{"compound": "hydroxylated monoclinic HfO2(-111), with 2.3 terminal OH and 2.3 bridging OH per nm²", "system": "band of the antisymmetric Hf-O stretch of O bonded to three Hf and Si (one mode per cell) at the reacting site after the step O-H* + SiH3(NSi2H6) → O-SiH3* + disilazane, 1.3 nm² cell", "method": "PBEsol", "remark": "not checked against measurements; the product may have lower forms; less sure, as it couples to atoms that were held", "IR band intensity per simulation cell (electric field along the surface normal) [km/mol]": 0.4}
{"compound": "α-cristobalite SiO2(101) surface with 4.9 single silanol groups per nm²", "system": "band of the rock of CH3 bonded to C (the 3rd highest in wavenumber of 5 such; one mode per cell) at the reacting site after the step O-HfCl3* + tBuOH → O-HfCl2(OtBu)* + HCl (earlier: HfCl4 binds at O-H and loses Cl as HCl), A_cell = 1.6 nm²", "method": "r2SCAN+rVV10", "remark": "not checked against measurements; the product may have lower forms", "IR band intensity per simulation cell (electric field along the surface normal) [km/mol]": 8.9}